1. Sr2As6O11 in P1, holes: r2SCAN with spin–orbit coupling maximum power factor divided by relaxation time at 300 K 4.9 ×10¹⁰ W/(m K² s), maximum power factor divided by relaxation time at 600 K 6.9 ×10¹⁰ W/(m K² s), maximum power factor divided by relaxation time at 900 K 7.3 ×10¹⁰ W/(m K² s)
2. Au2BaGeS2Se2 in C2, #5, valence-band holes: HSE06 with spin–orbit coupling maximum power factor divided by relaxation time at 300 K 3.4 ×10¹⁰ W/(m K² s), maximum power factor divided by relaxation time at 600 K 9.0 ×10¹⁰ W/(m K² s), maximum power factor divided by relaxation time at 900 K 15 ×10¹⁰ W/(m K² s)
3. AuInS in P21/c, holes: r2SCAN with spin–orbit coupling (remark: The undoped crystal's own electrons and holes change the coefficient by 10 μV/K or more up to 10¹⁸ per cm³ at 900 K, and the second set's often at heavier doping and lower temperature too. Those values hang on the gap, and on giving electrons and holes the same relaxation time. r2SCAN usually makes a gap too narrow. HSE06 gives these bands a gap of 1.37 eV) peak τ-scaled power factor σS²/τ at 300 K under the constraint abs(S) ≥ 100 μV K⁻¹ 19 ×10¹⁰ W/(m K² s)
4. FOY in Fddd, #70, conduction-band electrons: r2SCAN with spin–orbit coupling maximum power factor divided by relaxation time at 300 K 3.1 ×10¹⁰ W/(m K² s), maximum power factor divided by relaxation time at 600 K 8.6 ×10¹⁰ W/(m K² s), maximum power factor divided by relaxation time at 900 K 16 ×10¹⁰ W/(m K² s)